GaScAl2O6 (I-42m, no. 121) | mBJ | hole conductivity effective mass (directional harmonic mean): 1.797 m₀
Hf3ZrS6Se2 (Pm, no. 6), +4.5% biaxial strain in the (001) plane | optB86b-vdW | electron effective mass m*: 0.63 m₀
In2Y3Al3N8 (Cm, no. 8) | SevenNet-0 (machine-learned potential) | G_VRH: 39.32 GPa | Hill-averaged Young's modulus: 106.5 GPa | νH: 0.355 | speed of sound (longitudinal, polycrystalline): 6.026 km/s | transverse acoustic velocity vT in polycrystalline form: 2.860 km/s | Debye temperature derived from elastic moduli: 389.4 K
Ca2SnGeF8 (P4mm, no. 99) | r²SCAN | theoretical E_gap: 4.16 eV